Simulation summary

[optB88-vdW//rev-vdW-DF2] CH2CHCH2-covered Co/Si-terminated CoSi(100), supercell area of 1.17 nm² (remark: not checked against measurements): average formation energy per adsorbate at a coverage of 0.9 nm⁻², relative to gas-phase CH4 and H2 = 1.83 eV, average formation energy per adsorbate at a coverage of 1.7 nm⁻², relative to gas-phase CH4 and H2 = 1.84 eV, average formation energy per adsorbate at a coverage of 2.6 nm⁻², relative to gas-phase CH4 and H2 = 1.90 eV, average formation energy per adsorbate at a coverage of 3.4 nm⁻², relative to gas-phase CH4 and H2 = 1.95 eV, average formation energy per adsorbate at a coverage of 4.3 nm⁻², relative to gas-phase CH4 and H2 = 2.13 eV, average formation energy per adsorbate at a coverage of 5.1 nm⁻², relative to gas-phase CH4 and H2 = 2.43 eV
[RPBE//rev-vdW-DF2] an adlayer of atomic Al on Ir(211), 1.09 nm² cell (remark: not checked against measurements): E_f per adsorbate at 0.9 nm⁻² (average, referenced to bulk Al) = -2.02 eV, E_f per adsorbate at 3.7 nm⁻² (average, referenced to bulk Al) = -1.96 eV, E_f per adsorbate at 5.5 nm⁻² (average, referenced to bulk Al) = -1.84 eV, E_f per adsorbate at 7.3 nm⁻² (average, referenced to bulk Al) = -1.69 eV, E_f per adsorbate at 11.0 nm⁻² (average, referenced to bulk Al) = -1.51 eV, E_f per adsorbate at 14.6 nm⁻² (average, referenced to bulk Al) = -1.09 eV